Simulation summary

crystal; symmetry; system; theory; remark; result
InPd; C2/m; Pb_{In} center (next to 5 In and 6 Pd), 1 of 15 replaced; DFT (LDA); doubtful: it includes the strain energy of another functional's geometry; ΔE_sub 0.64 eV
CrWNbN₃; Cm; Al_{Cr} center, 1 of 4 replaced; DFT-PBEsol; -; ΔE_sub -0.75 eV
Zn₄SSe₂Te; I4̄; neutral Se_{S} center, relative to the pure elements, supercell of 32 atoms; PET-OMat-S+D3(BJ) (machine-learned potential); -; formation energy 0.37 eV
ordered Zr₀.₃₇₅Ti₀.₆₂₅N; F222; -; hybrid DFT (HSE06); -; density of electronic states g(E) within roughly 0.4 eV on either side of the Fermi level 0.337 states/eV per atom